Computed values

gas-phase dissociative ionization e⁻ + Ru(CO)3(NCMe) → Ru(CO)2(NCMe)⁺ + CO + 2 e⁻, NCMe: acetonitrile | PBE0-D3(BJ)//ωB97X-D3(BJ) (remark: not checked against measurements) | thermochemical threshold energy at 0 K 8.13 eV
the gas-phase dissociative ionization e⁻ + SnMe2(NH2)2 → SnMe(NH2)2⁺ + CH3 + 2 e⁻ | ωB97M-V//ωB97X-D3(BJ) (remark: not checked against measurements) | thermochemical threshold energy at 0 K 9.14 eV
the gas-phase dissociative ionization e⁻ + ZrCl4(C2H4) → ZrCl3(C2H4) + Cl⁺ + 2 e⁻ | ωB97M-V//ωB97X-D3(BJ) (remark: not checked against measurements) | thermochemical threshold energy at 0 K 17.02 eV
gas-phase electron-impact dissociative ionization e + BBr₂I → BBr₂⁺ + I + 2e | r2SCAN-D4//ωB97X-D3(BJ) (remark: not checked against measurements) | thermochemical threshold energy at 0 K 10.51 eV
gas-phase ion-pair formation e⁻ + GaH3(NMe3) → GaH3⁻ + NMe3⁺ + e⁻ | CCSD(T)//ωB97X-D3(BJ) (remark: not checked against measurements) | thermochemical threshold energy at 0 K 8.68 eV
the gas-phase dissociative ionization e⁻ + MgEt(OH) → MgEt + OH⁺ + 2 e⁻ | CCSD(T)//ωB97X-D3(BJ) (remark: not checked against measurements) | thermochemical threshold energy at 0 K 17.74 eV
the gas-phase dissociative electron attachment e⁻ + ZnEtBr → ZnEt⁻ + Br | CCSD(T)//ωB97X-D3(BJ) (remark: not checked against measurements) | thermochemical threshold energy at 0 K 3.31 eV
gas-phase dissociative ionization e⁻ + Sn(iPr)(NMe2)3 → Sn(iPr)(NMe2)2⁺ + NMe2 + 2 e⁻ | B2GP-PLYP-D3(BJ)//ωB97X-D3(BJ) (remark: not checked against measurements) | thermochemical threshold energy at 0 K 8.41 eV
gas-phase ion-pair dissociation e⁻ + SiHBrI₂ → SiHI₂⁺ + Br⁻ + e⁻ | ωB97M-V//ωB97X-D3(BJ) (remark: not checked against measurements) | thermochemical threshold energy at 0 K 7.84 eV
gas-phase negative ion formation via e⁻ + WOF₂ → WF₂ + O⁻ | CCSD(T)//ωB97X-D3(BJ) (remark: not checked against measurements; a ground state's spin is unsure) | thermochemical threshold energy at 0 K 6.13 eV
gas-phase negative ion formation via e⁻ + PH₂Cl → PHCl + H⁻ | CCSD(T)//ωB97X-D3(BJ) (remark: not checked against measurements) | thermochemical threshold energy at 0 K 2.54 eV
OsF₅ + F⁺ + 2e⁻ channel in the electron ionization of gas-phase OsF₆ | r2SCAN-D4//ωB97X-D3(BJ) (remark: not checked against measurements) | thermochemical threshold energy at 0 K 21.48 eV
gas-phase dissociative electron attachment e⁻ + Cu(OH)(Me-amd) → Cu(Me-amd)⁻ (rearranged) + OH, Me-amd: N,N'-dimethylacetamidinato | B2GP-PLYP-D3(BJ)//ωB97X-D3(BJ) (remark: not checked against measurements; the double hybrid and the other functionals disagree) | thermochemical threshold energy at 0 K 1.75 eV
dissociative electron ionisation of isolated Zr(CF₃)Cl₃ (products: ZrCl₃, CF₃⁺, 2 e⁻) | r2SCAN-D4//ωB97X-D3(BJ) (remark: not checked against measurements) | thermochemical threshold energy at 0 K 11.78 eV
gas-phase dissociative electron attachment e⁻ + NbCl4(SMe) → NbCl3(SMe)⁻ + Cl | r2SCAN-D4//ωB97X-D3(BJ) (remark: not checked against measurements) | thermochemical threshold energy at 0 K 1.14 eV
the gas-phase dissociative ionization e⁻ + Pt(CO)2(OH2) → Pt(CO)2 + H2O⁺ + 2 e⁻ | PBE0-D3(BJ)//ωB97X-D3(BJ) (remark: not checked against measurements) | thermochemical threshold energy at 0 K 12.54 eV